Computed values

Q: What does EAM (force field) give for a MoPt$_{3}$Ni$_{3}$(0001) slab (P6$_{3}$/m) (film 8.6 angstroms in thickness)?
A: The surface energy is 2.20 J/m².

Task: estimate the GGA-PBEsol result for the (100) surface of K2CuNbSe4 (Fddd) (7.1 Å film) (remark: doubtful: a missing or small moment may come from starting with too little spin, or none).
Answer: surface energy 0.96 J/m²

Task: estimate the rSCAN result for a LaTlSeTe(11-20) slab (R3m) (film 11.2 angstroms in thickness) (remark: doubtful: it includes the strain energy of another functional's geometry).
Answer: surface energy 0.54 J/m²

Task: estimate the GGA-PBEsol result for a Hf$_{2}$Ge(101) slab (I4/mcm) (film 10.2 angstroms in thickness).
Answer: surface energy 2.19 J/m²

Q: What does HSE12 give for a Ta$_{4}$FeZn(101) slab (P4/mcc) (film 3.9 angstroms in thickness) (remark: doubtful: it includes the strain energy of another functional's geometry)?
A: The surface energy is 2.68 J/m².

Task: estimate the HSE06 hybrid DFT result for an Ir$_{2}$Co$_{3}$Ag(11-20) slab (P3m1) (film 6.6 angstroms in thickness) (remark: doubtful: it includes the strain energy of another functional's geometry).
Answer: surface energy 1.89 J/m²

Q: What does r2SCAN meta-GGA give for an In$_{4}$GaAsSb$_{4}$(100) slab (I-4m2) (film 4.5 angstroms in thickness)?
A: The surface energy is 0.40 J/m².

Task: estimate the GGA-PBEsol result for the (110) surface of Zr4CoAg (P4/mmm) (6.8 Å film).
Answer: surface energy 1.86 J/m²

Task: estimate the GGA-PBEsol result for an ordered GaP$_{0.6}$As$_{0.4}$(010) slab (Cm) (film 5.9 angstroms in thickness).
Answer: surface energy 0.84 J/m²

Q: What does r2SCAN meta-GGA give for an Ir$_{6}$Al$_{2}$B(111) slab (Fm-3m) (film 13.6 angstroms in thickness)?
A: The surface energy is 2.37 J/m².

Q: What does HSE06 hybrid DFT give for a GaAl$_{3}$N$_{2}$P$_{2}$(11-20) slab (P3m1) (film 8.7 angstroms in thickness) (remark: doubtful: it includes the strain energy of another functional's geometry)?
A: The surface energy is 0.39 J/m².

Task: estimate the r2SCAN meta-GGA result for a CaIr$_{2}$SiGe(100) slab (P4/nmm) (film 4.1 angstroms in thickness).
Answer: surface energy 1.44 J/m²

Q: What does PBEsol+SOC give for a L21 GdCu$_{2}$In(110) slab (film 7.0 angstroms in thickness)?
A: The surface energy is 1.30 J/m².

Task: estimate the MACE-MPA-0 (machine-learned potential) result for a PtGaGe(110) slab (F-43m) (film 4.2 angstroms in thickness).
Answer: surface energy 0.80 J/m²

Task: estimate the r2SCAN meta-GGA result for a Ti$_{2}$MnIn(110) slab (P4/mmm) (film 8.5 angstroms in thickness).
Answer: surface energy 1.82 J/m²

Q: What does SevenNet-l3i5 (machine-learned potential) give for the (11-20) surface of MoRuIrO6 (P3m1) (6.9 Å film)?
A: The surface energy is 1.35 J/m².

Q: What does HSE06 hybrid DFT give for a V$_{11}$Pt(001) slab (Immm) (film 12.4 angstroms in thickness) (remark: doubtful: it includes the strain energy of another functional's geometry)?
A: The surface energy is 3.14 J/m².

Q: What does GGA-PBEsol give for the (001) surface of monoclinic AlNbO4 (C2/m) (6.2 Å film)?
A: The surface energy is 0.82 J/m².

Q: What does MACE-MPA-0 (machine-learned potential) give for a WRh$_{4}$Pt$_{4}$(001) slab (I4/mmm) (film 7.8 angstroms in thickness)?
A: The surface energy is 2.33 J/m².

Q: What does GGA-PBEsol give for a HfTi$_{6}$Sn$_{4}$(10-11) slab (R-3m) (film 4.8 angstroms in thickness)?
A: The surface energy is 1.64 J/m².

Q: What does HSE06 hybrid DFT give for a KAuSe(010) slab (Cmcm) (film 16.3 angstroms in thickness)?
A: The surface energy is 0.16 J/m².

Task: estimate the HSE06 hybrid DFT result for a Mg$_{2}$Rh(001) slab (Cmcm) (film 13.4 angstroms in thickness) (remark: doubtful: it includes the strain energy of another functional's geometry).
Answer: surface energy 0.84 J/m²

Q: What does GGA-PBEsol give for a Sc$_{2}$ZrIn(100) slab (I-4m2) (film 8.7 angstroms in thickness)?
A: The surface energy is 1.45 J/m².

Task: estimate the PET-OMat-S (machine-learned potential) result for an ordered Ba$_{0.5}$Sr$_{0.25}$Ca$_{0.25}$(110) slab (P4mm) (film 13.5 angstroms in thickness).
Answer: surface energy 0.24 J/m²